ScWN3 (R3c, no. 161), (11-20) slab by r²SCAN -> E_surf 1.65 J/m²
ZnAl2GeN4 (Pmn2_1, no. 31), (010) slab by r2SCAN+rVV10 -> E_surf 2.20 J/m²
Hf3Te4 (P6_3/m, no. 176), (12-30) slab by r²SCAN (remark: perhaps lowered by a distortion) -> E_surf 0.69 J/m²
Ta11RuSi24 (C2, no. 5), (13-1) slab by GGA-PBEsol -> E_surf 2.39 J/m²
α″-Fe8N, (101) slab by r²SCAN -> E_surf 2.41 J/m²
ZnIn4P4S (R3m, no. 160), (11-20) slab by r²SCAN -> E_surf 0.65 J/m²
AgMg2GaSe4 (I-42m, no. 121), (101) slab by r²SCAN -> E_surf 0.52 J/m²
MgAl2GeN4 (Pmn2_1, no. 31), (120) slab by r2SCAN+rVV10 -> E_surf 2.33 J/m²
Pd2Pt3 (I4/mmm), (105) surface by r²SCAN -> E_surf 1.63 J/m²
Heusler Rh2MnGe (Fm-3m), (111) surface by r²SCAN -> E_surf 1.86 J/m²
Sm2HgO4 (C2/m, no. 12), (111) slab by r²SCAN -> E_surf 0.74 J/m²
MgNiIn (Fddd, no. 70), (012) slab, spin polarization neglected by r²SCAN -> E_surf 1.08 J/m²
Ag8Hg4Ge3VO16 (Cm, no. 8), (100) slab by r²SCAN -> E_surf 0.50 J/m²
MoNiB2 (Pnma, no. 62), (001) slab, spin polarization neglected by r²SCAN -> E_surf 2.23 J/m²
Ti9C2N4 (P-3c1, no. 165), (11-26) slab by GGA-PBEsol -> E_surf 2.63 J/m²
Nb2B (I4/mcm, no. 140), (310) slab by r²SCAN -> E_surf 3.03 J/m²